Crystal  Space group  System  Functional  Remark  Smallest-magnitude principal value of the ¹⁷O hyperfine tensor [MHz]  ¹⁷O HFC principal value A<sub>ii</sub> (second largest in magnitude) [MHz]  Principal component of A(¹⁷O) with the largest absolute value [MHz]  Core-polarization contribution to the ¹⁷O isotropic hyperfine coupling constant [MHz]
α-quartz SiO<sub>2</sub>  -  interstitial Cu atom, charge 0, spin 1/2, about C2 symmetry, nucleus: O with 2 Si at 1.60 to 1.71 Å, 2.5 Å from the atom with the most spin, mean of 2 alike  hybrid DFT (HSE06)  this charge is never the stable one  -100  -101  -173  18.5
monoclinic HfO<sub>2</sub>  P2<sub>1</sub>/c  Li-for-Hf substitution, charge -2, spin 1/2, about C1 symmetry, nucleus: O with 2 Hf at 2.14 to 2.21 Å and 1 Li at 2.18 Å, with the most spin  hybrid DFT (HSE06)  this charge is never the stable one  87.6  88.3  -301  110
alpha-Al<sub>2</sub>O<sub>3</sub>  -  Al vacancy paired with a Mg-for-Al substitution, charge -1, spin 1/2, about C1 symmetry, nucleus: O with 3 Al at 1.86 to 1.92 Å, with the most spin  hybrid DFT (HSE06)  the ground state is unsure  71.3  71.9  -296  103